Task: estimate the rev-vdW-DF2 result for SiH2(CH3)2_ads on copper (111) (remark: this method missed its lab check on binding energies).
Answer: ΔG_ads (harmonic approximation, 200 °C, 10 Pa) 0.64 eV, ΔG_ads (harmonic approximation, 300 °C, 10 Pa) 0.87 eV and ΔG_ads (harmonic approximation, 400 °C, 10 Pa) 1.10 eV

Task: estimate the RPBE//rev-vdW-DF2 result for CH3CHCH2_ads on molybdenum (110) (remark: the same calculation in rev-vdW-DF2 missed its lab check on binding energies).
Answer: ΔG_ads (harmonic approximation, 200 °C, 10 Pa) 0.55 eV, ΔG_ads (harmonic approximation, 300 °C, 10 Pa) 0.83 eV and ΔG_ads (harmonic approximation, 400 °C, 10 Pa) 1.10 eV

Task: estimate the r²SCAN+rVV10//rev-vdW-DF2 result for Al(iPr-amd)(CH3)2 adsorbed on Al/Ni-terminated NiAl(110) (iPr-amd: N,N'-diisopropylacetamidinate) (remark: the same calculation in rev-vdW-DF2 missed its lab check on binding energies).
Answer: ΔG_ads (harmonic approximation, 200 °C, 10 Pa) 0.56 eV, ΔG_ads (harmonic approximation, 300 °C, 10 Pa) 0.85 eV and ΔG_ads (harmonic approximation, 400 °C, 10 Pa) 1.14 eV

Q: What does rev-vdW-DF2 give for Al(CH3CH(CH2)CH3)F2 adsorbed on Al-terminated RuAl(100) (remark: this method missed its lab check on binding energies)?
A: The ΔG_ads (harmonic approximation, 200 °C, 10 Pa) is -1.16 eV, the ΔG_ads (harmonic approximation, 300 °C, 10 Pa) is -0.87 eV and the ΔG_ads (harmonic approximation, 400 °C, 10 Pa) is -0.59 eV.